First-principles data

When L10 NiPd (P4/mmm) is calculated with DFT-PBEsol, the ρ_calc is 10.87 g/cm^3, the decomposition energy (negative if stable) is 38 meV per atom and the DOS at the Fermi level is 1.69 per eV per atom. We ran DFT (r2SCAN) on InGaO (P6₃/mmc, #194) and found that its ρ_calc is 5.80 g/cm^3, its decomposition energy (negative if stable) is 172 meV per atom, its E_coh is 3.70 eV per atom and its DOS at the Fermi level is 0.19 per eV per atom. We ran DFT (r2SCAN) on Sc₄B₃Bi (P-1, #2) and found that its ρ_calc is 5.25 g/cm^3, its decomposition energy (negative if stable) is 51 meV per atom, its E_coh is 5.32 eV per atom and its DOS at the Fermi level is 0.50 per eV per atom. When GeSbAsSe₅ (P2₁, #4) is calculated with r2SCAN+rVV10, the ρ_calc is 5.15 g/cm^3, the decomposition energy (negative if stable) is 15 meV per atom and the E_coh is 3.16 eV per atom. We ran r2SCAN+rVV10 on alpha-Al₂O₃ (R-3c, #167) and found that its ρ_calc is 4.00 g/cm^3, its decomposition energy (negative if stable) is -320 meV per atom and its E_coh is 6.58 eV per atom. In the lab, Al2O3 (R-3c) shows a density of 3.99 g/cm³ (hexagonal, 298 K) and a cohesive energy of 6.38 eV per atom (rhombohedral, atomization enthalpy at 298 K, thermochemical cycle). We ran DFT (r2SCAN) on Cu3Si3B2 (P-1) and found that its ρ_calc is 4.80 g/cm^3, its decomposition energy (negative if stable) is 116 meV per atom, its E_coh is 4.69 eV per atom and its DOS at the Fermi level is 0.24 per eV per atom. When GeW₂O₆ (P2₁/c, #14) is calculated with r2SCAN+rVV10, the ρ_calc is 9.48 g/cm^3, the decomposition energy (negative if stable) is 46 meV per atom and the E_coh is 6.26 eV per atom. When BaScAlTe₄ (I-4, #82) is calculated with r2SCAN+rVV10, the ρ_calc is 4.68 g/cm^3, the decomposition energy (negative if stable) is 153 meV per atom and the E_coh is 4.10 eV per atom. We ran r2SCAN+rVV10 on Hg₃O₂(BF₄)I₂ (P2₁/c, #14) and found that its ρ_calc is 6.92 g/cm^3, its decomposition energy (negative if stable) is 78 meV per atom and its E_coh is 3.13 eV per atom. We ran DFT (r2SCAN) on Cu₃Co₃Se₈ (R-3m, #166) and found that its ρ_calc is 6.57 g/cm^3, its decomposition energy (negative if stable) is 23 meV per atom, its E_coh is 3.58 eV per atom and its DOS at the Fermi level is 0.48 per eV per atom. When Si₃O₅NH (Cm, #8) is calculated with r2SCAN+rVV10, the ρ_calc is 1.84 g/cm^3, the decomposition energy (negative if stable) is 36 meV per atom and the E_coh is 6.05 eV per atom. We ran r2SCAN+rVV10 on SeO₂ (Cmce, #64) and found that its ρ_calc is 3.52 g/cm^3, its decomposition energy (negative if stable) is 55 meV per atom and its E_coh is 3.50 eV per atom. Experiment gives SeO2 (selenolite, P42/mbc) a density of 4.162 g/cm³. When NiInGe (P21/m) is calculated with DFT (r2SCAN), the ρ_calc is 7.73 g/cm^3, the decomposition energy (negative if stable) is 89 meV per atom, the E_coh is 3.74 eV per atom and the DOS at the Fermi level is 0.40 per eV per atom. We ran DFT (r2SCAN) on Cu₃VO₆ (C2/c, #15) and found that its ρ_calc is 4.57 g/cm^3, its decomposition energy (negative if stable) is 253 meV per atom and its E_coh is 4.44 eV per atom. When IrSbTe₄ (P1, #1) is calculated with r2SCAN+rVV10, the ρ_calc is 8.06 g/cm^3, the decomposition energy (negative if stable) is 54 meV per atom, the E_coh is 3.59 eV per atom and the DOS at the Fermi level is 0.11 per eV per atom. When MnZr3N5 (P21/m) is calculated with DFT (r2SCAN), the ρ_calc is 6.28 g/cm^3, the decomposition energy (negative if stable) is 54 meV per atom and the E_coh is 6.40 eV per atom. We ran DFT (r2SCAN) on Mg3ScN3 (R-3m) and found that its ρ_calc is 2.99 g/cm^3, its decomposition energy (negative if stable) is 111 meV per atom and its E_coh is 4.53 eV per atom. We ran DFT (r2SCAN) on NbMn₄Al₈ (I4/mmm, #139) and found that its ρ_calc is 4.64 g/cm^3, its decomposition energy (negative if stable) is 112 meV per atom, its E_coh is 3.95 eV per atom and its DOS at the Fermi level is 0.55 per eV per atom. We ran r2SCAN+U+rVV10 on TiAsO3 (C2/c) and found that its ρ_calc is 4.50 g/cm^3 and its decomposition energy (negative if stable) is 201 meV per atom. When IrPtSnSiSb (P2₁, #4) is calculated with r2SCAN+rVV10, the ρ_calc is 11.24 g/cm^3, the decomposition energy (negative if stable) is 112 meV per atom, the E_coh is 5.43 eV per atom and the DOS at the Fermi level is 0.08 per eV per atom. We ran DFT (r2SCAN) on ScGe₃N₅ (Pnma, #62) and found that its ρ_calc is 4.89 g/cm^3, its decomposition energy (negative if stable) is 55 meV per atom and its E_coh is 4.96 eV per atom. When CuFeO(AsO₄) (Pnma, #62) is calculated with DFT (r2SCAN), the ρ_calc is 4.82 g/cm^3, the decomposition energy (negative if stable) is 7 meV per atom and the E_coh is 4.50 eV per atom. When Cu6AsP2 (P-3m1) is calculated with r2SCAN+rVV10, the ρ_calc is 6.90 g/cm^3, the E_coh is 3.96 eV per atom and the DOS at the Fermi level is 0.386 per eV per atom. We ran DFT (r2SCAN) on ZnPd₂SiO₅ (P2/m, #10) and found that its ρ_calc is 5.78 g/cm^3, its decomposition energy (negative if stable) is 118 meV per atom, its E_coh is 4.70 eV per atom and its DOS at the Fermi level is 0.05 per eV per atom.